Calculated properties

1. hexagonal zinc silicon nitride (P-6m2): DFT (LDA) density of states within about 0.2 eV of the Fermi energy 0.272 states/eV per atom, Fermi velocity averaged over the Fermi surface 5.062 10⁵ m/s
2. monoclinic B7 C1 Cr1 Fe1 (Pm): DFT (PBE) density of states within about 0.2 eV of the Fermi energy 0.376 states/eV per atom
3. TaWC2 (Pmm2), +1% biaxial strain in the (001) plane: RPBE density of states within about 0.2 eV of the Fermi energy 0.628 states/eV per atom, Fermi velocity averaged over the Fermi surface 3.622 10⁵ m/s
4. monoclinic Ni1 S2 Se2 Ti2 (Cm), -1% uniaxial strain along [100]: DFT (PBE) density of states within about 0.2 eV of the Fermi energy 0.382 states/eV per atom
5. BaGeO2S (P4/mmm): DFT (PBEsol) (remark: doubtful) density of states within about 0.2 eV of the Fermi energy 0.282 states/eV per atom
6. rhombohedral ordered Hf0.5Zr0.5C (R-3m): AM05 density of states within about 0.2 eV of the Fermi energy 0.147 states/eV per atom
7. IrRh2 (P-3m1), -0.8% biaxial strain in the (0001) plane: PW91 density of states within about 0.2 eV of the Fermi energy 1.206 states/eV per atom
8. trigonal ordered Sn0.125Si0.875 (P3m1), +3.6% uniaxial strain along [0001]: SCAN density of states within about 0.2 eV of the Fermi energy 0.104 states/eV per atom